First-principles data

## Co₂FeAl in I4/mmm
MACE-MPA-0 (machine-learned potential) results
longitudinal sound speed in the polycrystalline material: 7.024 km/s
speed of sound (shear waves, polycrystal): 3.745 km/s
Debye temperature from elastic constants: 548.7 K

## Fe₄ZnGa in C2/m
PBEsol results
longitudinal sound speed in the polycrystalline material: 5.632 km/s
speed of sound (shear waves, polycrystal): 2.783 km/s
Debye temperature from elastic constants: 409.6 K